DFT results

formula & case & functional & cell parameter a [Å] & mass density [g/cm^3] & average nearest-neighbour interatomic distance [Å] & minimum first-shell coordination distance d$_{min}$ of Cd [Å] & largest Cd–ligand distance in the first coordination shell [Å] & ⟨ε$_{⊥}$⟩ [%] & experiment \\
\hline
B1 cadmium oxide & +0.8% strain applied along the [111] axis & r2SCAN & 4.710 & 8.163 & 2.355 & 2.355 & 2.355 & -0.271 & unstrained CdO (Fm-3m): a = 4.7 Å; unstrained CdO (rock-salt, Fm-3m): density = 8.15 g/cm³ \\